Calculated properties

1. the reaction RuCl4* → RuCl3* + Cl* on Al/Ru-terminated RuAl(110): optB88-vdW//rev-vdW-DF2 (remark: the same calculation in rev-vdW-DF2 missed its lab check; it probably has a faster way to split) activation barrier relative to the adsorbed reactant 0.50 eV, apparent activation energy relative to the gas-phase reactant -5.35 eV
2. hydrogen transfer from adsorbed COH to the Si-terminated HfSi(210) surface (b < c < a setting) to form adsorbed CO: optB88-vdW//rev-vdW-DF2 (remark: the same calculation in rev-vdW-DF2 missed its lab check) activation barrier relative to the adsorbed reactant 0.64 eV